Within r2SCAN+rVV10, CoFBr [P21/m] is found to have a ⟨d_NN⟩ (Br site, 3-fold coordination) of 2.544 Å.